DFT results

r²SCAN+U run on Cu₂Na₄O₈SnTi in No. 2 (remark: the magnetic order is undecided) finished: largest local moment = 0.69 μB, μ_0M_s = 0.13 T, ferromagnetic stabilization energy relative to the lowest competing magnetic order = 0.0 meV per magnetic atom
DFT (r2SCAN) run on Ac₄CIIrSe in No. 12 (remark: the magnetic order is undecided) finished: largest local moment = 0.14 μB, μ_0M_s = 0.01 T, absolute spin polarisation at the Fermi level = 17 %, ferromagnetic stabilization energy relative to the lowest competing magnetic order = 0.0 meV per magnetic atom
r²SCANh run on Al₆Mn₂Sb₆Te₃Zn in No. 146 finished: largest local moment = 4.45 μB, μ_0M_s = 0.00 T, ferromagnetic stabilization energy relative to the lowest competing magnetic order = -30 meV per magnetic atom
DFT (r2SCAN) run on FeCoPd2 in P4/mmm finished: largest local moment = 3.25 μB, μ_0M_s = 1.27 T, absolute spin polarisation at the Fermi level = 63 %, ferromagnetic stabilization energy relative to the lowest competing magnetic order = 36 meV per magnetic atom